When SnGeTe3 (space group P-31m) is calculated with rVV10, the atomic volume is 33 Å³ per atom.

We ran PET-OMat-S (machine-learned potential) on Ni2CoFe (space group Imm2) and found that its atomic volume is 11 Å³ per atom.